HISS predicts that rhombohedral Nb2LiKO6 [R3] (remark: doubtful: the cell and its end members may not have kept one structure) has an energy of mixing from LiNbO3 and KNbO3 in the R3c structure of 53.23 meV/atom.